First-principles data

- non-crystalline In-Zn oxide of metal composition In:Zn = 1:1, In atom (neighbours O at 2.09, 2.19, 2.21, 2.28, 2.29 and 2.30 Å; nearest metal In at 3.22 Å; 4.86 Å from the defect) at an O vacancy (charge +1; the missing O was bonded to 4 In; nearest metals In at 2.1 Å, In at 2.3 Å, In at 2.4 Å, In at 2.4 Å and Zn at 3.3 Å): DFT (r2SCAN) (remark: a learned potential made the glass; it may ionize in a larger cell; this form is never the stable one in HSE06) s-orbital spin population in the atom's PAW sphere 0.005 electrons, n$_{p}$↑ − n$_{p}$↓ within the atomic PAW sphere 0.002 electrons, spin-up minus spin-down d occupation in the atom's PAW sphere 0.000 electrons
- cubic rhodium (Fm$\bar{3}$m), Rh-site S impurity at the 60° dislocation (b = 1/2⟨110⟩), 1/2⟨110⟩(111) slip system, dislocation line along ⟨110⟩, one defect every 8.0 Å along the dislocation: DFT-PBEsol bulk value of the shortest S bond length 2.28 Å, Löwdin charge of S in the bulk 0.00 e
- N≡Ge3 in place of •Ge≡Ge3 near the (001) Ge/Al$_{2}$O$_{3}$ interface, distance from interface 2 0.5 Å, within Ge, underside (001) face adjoining Al$_{2}$O$_{3}$: hybrid DFT (HSE06) (remark: one site in one model; this method missed its lab check) isotropic HFCC (73Ge) of the atom with the largest spin population, charge state -1 -147.2 MHz
- amorphous Al$_{2}$O$_{3}$ bearing 7.2 OH groups per square nanometer, surface Al atom (bonded to 4 O, and to Si of the adsorbate; 1.6 Å below the adsorbate-free surface's top heavy atom) beside reacted SiCl2 (turned into Cl2HOSi (with OH from the slab, on Al)), 0.90 nm⁻² coverage: HSE06 ΔSCF on r²SCAN+rVV10 geometries (remark: its lab check passed, but had no case like this; one small patch, and a learned potential made the glass; the surface is metastable, as it has a lower form; other products may be lower) Al 2p3/2 CLS relative to the substrate component -0.22 eV
- 4H-silicon carbide, interstitial nitrogen, total magnetic moment 1 μB for q = 0 and 0 μB for q = -1, metastable configuration at q = -1: hybrid DFT (HSE06) (0/−1) level relative to the valence band maximum 2.37 eV, (0/−1) level's depth below the conduction band minimum 0.77 eV
- amorphous In-Ga-Zn-O (In:Ga:Zn = 1:3:6), Zn atom (bonded to 4 O; 3.85 Å from the defect) at interstitial H (charge -1; as H on metal; nearest metals Zn at 1.6 Å, Zn at 1.7 Å, Ga at 2.3 Å, Zn at 2.9 Å and Zn at 3.0 Å): HSE06 on r²SCAN geometries (remark: such values missed their lab check; a learned potential made the glass; usually not the lowest form at this charge) ⁶⁷Zn quadrupolar coupling constant C_Q 32.3 MHz
- clean Cu(111), reaction [C4H9S]* + Si2Cl6 → Cl* + [C4H9S]Si(SiCl3)Cl2 at a full inhibitor layer of butanethiol (bound by BuSH → C4H9S* + ½ H2; 6.1 per nm²), less one molecule per cell,, 1.48 nm² supercell, gas pressure 10 Pa: transition-state theory on r²SCAN+rVV10 (remark: not checked against measurements; with estimated vibrations) lg(r$_{net}$ / s⁻¹) per site, competing pathways excluded, T = 250 °C -15.6, lg(r$_{net}$ / s⁻¹) per site, competing pathways excluded, T = 400 °C -12.1, lg(r$_{net}$ / s⁻¹) per site, competing pathways excluded, T = 550 °C -9.9
- lone Rh adatom on a suspended 1H-MoS$_{2}$ sheet, one layer thick, with a 21.8° tilt boundary of pentagons and heptagons with S-S bonds: RPBE on r²SCAN+rVV10 geometries (remark: the same calculation in r2SCAN+rVV10 missed its lab check) binding energy at the most stable site, relative to the free atom (positive = bound) 5.27 eV, relative energy of the permeation transition state (reference: isolated atom) -3.56 eV, relative energy of the deepest site (zero: adatom on pristine sheet) -2.91 eV, relative energy of the pass-through transition state (zero: adatom on pristine sheet) -1.21 eV
- gas-phase dissociation InHMeCl⁺ → InMeCl + H⁺: ωB97M-V//ωB97X-D3(BJ) (remark: not checked against measurements) reaction energy for dissociation at 0 K 7.08 eV
- clean RuAl(110) surface, surface Ru atom (bonded to 6 Al and 4 Ru, and to 2 Cl of the adsorbate; 0.2 Å above the adsorbate-free surface's top heavy atom) beside reacted SnCl4 (split into Cl2Sn (on Ru) and 2 × Cl (on Al and Ru)), 1.00 nm⁻² coverage: r²SCAN on r²SCAN+rVV10 geometries (remark: other products may be lower) Ru Bader charge (ground state) -1.17 e, net Bader charge of the core-ionized ruthenium atom, core-hole charge included -1.09 e
- the gas-phase ion-pair formation e⁻ + SiH2(NMe3) → SiH(NMe3)⁺ + H⁻ + e⁻: PBE0-D3(BJ)//ωB97X-D3(BJ) (remark: not checked against measurements) 0 K thermochemical threshold energy 8.63 eV
- a free-standing (001) film of 6 cation layers cut from monoclinic (P21/c) Hf0.5Zr0.5O2, Hf and Zr in alternate planes, at +3% biaxial strain, bare: one-shot HSE06 on r²SCAN+rVV10 orbitals and geometries (remark: not checked against measurements; the k-mesh can miss a band edge) electron affinity from the bulk CBM, averaged over both surfaces 2.79 eV
- clean C54-TiSi$_{2}$(001) surface, HfCl4 adsorbed on a full inhibitor layer of butanethiol (bound by BuSH → C4H9S* + H*; 5.1 per nm²), less one molecule per cell,, supercell area of 1.57 nm²: transition-state theory on optB88-vdW//r²SCAN+rVV10 (remark: not checked against measurements; it binds more strongly between the inhibitors; rates may be too high at low temperature; the slab has a lower form; with estimated vibrations) Arrhenius activation energy E$_{a}$,des for desorption of the intact molecule, T = 250 °C 0.49 eV, base-10 logarithm of the rate constant for desorption of the intact molecule in s⁻¹ at 150 °C 10.6, base-10 logarithm of the rate constant for desorption of the intact molecule in s⁻¹ at 250 °C 11.7, base-10 logarithm of the rate constant for desorption of the intact molecule in s⁻¹ at 350 °C 12.5
- Heusler LiAg$_{2}$In (Fm$\bar{3}$m), structure optimized with r2SCAN: hybrid DFT (HSE06) G/A (ballistic) across (001) 0.803 ×10¹⁵ S/m², G/A (ballistic) across (110) 0.774 ×10¹⁵ S/m², G/A (ballistic) across (111) 0.802 ×10¹⁵ S/m²
- SiI$_{3}$OH adsorbed on the Si-terminated Mo$_{5}$Si$_{3}$(110) surface: r²SCAN+rVV10//rev-vdW-DF2 (remark: the same calculation in rev-vdW-DF2 missed its lab check on binding energies) harmonic-oscillator adsorption free energy at 10 Pa, 200 °C 0.38 eV, harmonic-oscillator adsorption free energy at 10 Pa, 300 °C 0.67 eV, harmonic-oscillator adsorption free energy at 10 Pa, 400 °C 0.96 eV
- molecular O$_{2}$ at an interstitial site in a-InGaZnO$_{4}$ with a reduced density of 5.24 g/cm³, charge -2, as a peroxide ion, with O bonded to In at 2.17 Å, In at 2.43 Å, and O bonded to Zn at 1.97 Å, Zn at 2.21 Å: DFT (r2SCAN) (remark: a learned potential made the glass) d(O–O) 1.509 Å, maximum harmonic wavenumber ν̃_max of the defect atoms, host held fixed 816 cm-1, mean Bader atomic charge Q$_{B}$ of the specified O atoms -0.71 e